First-principles data

GaAl₃N₃As (space group P3m1, trigonal), (112̄0) facet, film thickness 6.5 Å by r2SCAN -> surface energy per unit area 0.7 J m⁻²
TaMoN₂ (space group P2, monoclinic) by HSE06 -> N(E) within ~0.4 eV of E_F 0.308 states/eV per atom
Ag₂AsS₃ (space group Imm2, orthorhombic) by PBEsol -> volume per atom 22 Å3/atom
SiAsS (space group P1̄, triclinic), freestanding sheet, layer count 4 by HSE06+D3 (remark: doubtful: the cell may not be fully relaxed) -> m_e* 0.35 m_e
Na3Ba3PBi2 (space group P-62m), (10-10) surface, 7.2 Å film by r2SCAN -> ionisation energy 3.0 eV
LaZrPd₂Sb₂ (space group P3̄m1, trigonal), (112̄0) facet, film thickness 9.1 Å by optB86b-vdW -> N(E) within ~0.2 eV of E_F 0.741 states/eV per atom
Mg₅CuO₆ (space group C2/m, monoclinic), Fe_Cu, substituted fraction x = 1/4 by r2SCAN -> substitution energy E_sub -1.5 eV
NbCoAl (space group Pnma, orthorhombic) by r2SCAN+rVV10 -> E_form -0.3 eV per atom
Rh4NiIn5 (space group P4/mmm), Al substituting for In (site 1 of 3), 1 in 20 by PET-MAD-S 1.6 (machine-learned potential) -> substitution energy E_sub -0.9 eV
Bi₆MoO₁₂ (space group R3̄, rhombohedral) by rSCAN (remark: doubtful: it includes the strain energy of another functional's geometry) -> E_form -1.5 eV per atom
Mg3Cd4ZnO8 (space group Pmm2), neutral Cd vacancy (site 2 of 3), 32-atom cell, from the pure elements by N12 (remark: doubtful: it includes the strain energy of another functional's geometry) -> energy of formation 3.4 eV
MgZrSc₅Sn (space group Amm2, orthorhombic) by r2SCAN -> ρ 4.108 g/cm³, mean nearest-neighbour distance 3.155 Å, lattice parameter along the a axis 5.196 Å, b lattice parameter 6.431 Å, c lattice constant 11.11 Å, average distance from Zr to its 12 nearest neighbors 3.193 Å
ordered CrTa₀.₅Nb₀.₅C₂ (space group R3̄m, rhombohedral), (112̄0) facet, film thickness 7.7 Å by HSE06 -> computed E_g 0.0 eV
SrSnO3 (space group Imma), Rh substituting for Sn, 12.5% Rh by r2SCAN -> lattice parameter along the a axis 5.685 Å, b lattice parameter 8.044 Å, c lattice constant 5.744 Å, average bond length at the dopant site (6 nearest neighbors) 2.018 Å, change in average atomic volume -0.988 %
Mn₂Fe₅Co (space group R3m, rhombohedral) by r2SCAN -> E_form 0.6 eV per atom
Au₂Cu₂Sn (space group P4/mbm, tetragonal), V_Au×, pure-element reservoirs, 30-atom supercell by PBEsol (remark: doubtful) -> energy of formation 1.0 eV
Ba₃Fe₂BiO₉ (space group P3̄m1, trigonal), Bi_Fe×, simulation box of 30 atoms by r2SCAN -> average outward breathing displacement of the defect's nearest neighbours 0.080 Å, largest host-atom relaxation distance 0.164 Å
ordered LuCuCoAs₁.₅P₀.₅ (space group C2, monoclinic) by SOGGA (remark: doubtful: it includes the strain energy of another functional's geometry) -> mixing energy relative to LuCuCoP₂ and LuCuCoAs₂ in the I4̄m2 structure 4.209 meV per atom
CsPbSe₃ (space group P1̄, triclinic) by HSEsol -> computed E_g 1.2 eV
Sr₂Pd₆BSi (space group R3̄m, rhombohedral), Ba_Sr, substituted fraction x = 1/8 by vdW-DF-C09 (remark: doubtful: it includes the strain energy of another functional's geometry) -> substitution energy E_sub 0.3 eV
NbRhCo₄ (space group F4̄3m, cubic), Hᵢ×, simulation box of 24 atoms by MS-B86bl -> N(E) within ~0.4 eV of E_F 0.934 states/eV per atom, spin polarization around the Fermi energy -50.10 %, total spin moment per cell 24.48 μB, maximum spin magnetic moment on a single atom 1.650 μB
ScAu3O6 (space group P-1) by PBEsol -> bulk modulus B 115 GPa
Mn₅Ir (space group P6̄2m, hexagonal) by HSE06 -> computed E_g 0.0 eV
Sc₃Au₂Al₂Zn₂ (space group Cm, monoclinic) by r2SCAN -> N(E) within ~0.4 eV of E_F 0.537 states/eV per atom
V₃Ni₄Si₄ (space group Immm, orthorhombic), Va_Ni×, simulation box of 33 atoms by HSE06 -> N(E) within ~0.4 eV of E_F 0.502 states/eV per atom
Zr4Ti3SnO16 (space group Pmm2) by r2SCAN (remark: doubtful) -> m_e* 1.06 m_e
V₂HfTa₂C₅ (space group R3m, rhombohedral), Va_C× (next to 6 Ta), pure-element reservoirs, 40-atom supercell by r2SCAN-L (remark: doubtful: it includes the strain energy of another functional's geometry) -> energy of formation 0.8 eV
Mg2CdZnSe4 (space group I-42m), S substituting for Se, 1 in 16 by HSE06 (remark: doubtful: it includes the strain energy of another functional's geometry) -> substitution energy E_sub -0.2 eV
FeIr6Pt (space group P4/mmm), neutral Fe vacancy, 32-atom cell, from the pure elements by r2SCAN -> energy of formation 2.6 eV
ScRu₂Ge₂ (space group I4/mmm, tetragonal), Ga_Ge, 25% Ga doping by vdW-DF-cx -> N(E) within ~0.4 eV of E_F 0.655 states/eV per atom
VPd6Sb (space group P4/mmm), neutral C interstitial, 32-atom cell, from the pure elements by BEEF-vdW (remark: doubtful: it includes the strain energy of another functional's geometry) -> energy of formation 2.5 eV
ordered LaIr₂Sb₀.₅As₁.₅ (space group P4̄m2, tetragonal), Sb_As× (5-fold site), pure-element reservoirs, 30-atom supercell by r2SCAN -> energy of formation 0.3 eV